Compound; Case; Theory; Remark; Result
reaction Ni(Me-amd)2* → Ni(CH3NC(CH3)NCH2)(Me-amd)* + H* on Ni/Si-terminated NiSi(111) precovered with 5.2 Cl per nm²; 1.54 nm² cell, Me-amd: N,N'-dimethylacetamidinate; harmonic transition-state theory on optB88-vdW//rev-vdW-DF2; "the same calculation in rev-vdW-DF2 missed its lab check on clean surfaces' barriers; the layer rearranges into a higher form than its reference, and a lower one may exist; the search may have missed a lower arrangement of the layer; may be too fast, as any rise to the separated fragments isn't counted"; "log10 of the forward rate constant in s⁻¹ (200 °C) 1.8; log10 of the forward rate constant in s⁻¹ (300 °C) 3.8; log10 of the forward rate constant in s⁻¹ (400 °C) 5.1; log10 of the reaction probability per collision from the gas (300 °C, if the layer doesn't block it) 0.0"
gas-phase reaction of W(CO)5 with HBr giving the oxidative-addition product WHBr(CO)5; -; ωB97X-D3(BJ); the path may end in a higher isomer of the product; "reaction entropy at 298 K and 1 bar -137.1 J/(mol K); zero-point contribution to the reaction enthalpy 6.1 kJ/mol"